DFT results

r²SCAN molecular dynamics run on Cl-modified TiN(100) (8.4 Cl nm⁻² added to the bare surface), recoil ejection of TiCl from the surface, individual trajectory after a 10.87 eV surface-normal kick toward the vacuum on TiCl as a whole, linked to the slab by 5 Ti–N bonds, its Ti located 2.21 Å below the uppermost atom, 0.71 nm² cell at 0 K finished: TiCl kinetic energy perpendicular to the surface at 224.99 fs = 1.11 eV